r2SCAN+SOC gives Cs<sub>2</sub>F<sub>2</sub>H<sub>4</sub>K<sub>3</sub>Na in C2 a calculated smallest direct gap of 3.624 eV.